Simulation summary

Within HSE06 hybrid DFT, Cl incorporated on the O sublattice (Cl$_\text{O}$) in α-aluminum(III) oxide (space group No. 167) (charge state +1) is found to have an on-site force constant of Cl (softest direction) of 9.8 eV/Å², an on-site force constant of Cl (intermediate direction) of 21.7 eV/Å² and an on-site force constant of Cl (stiffest direction) of 29.9 eV/Å².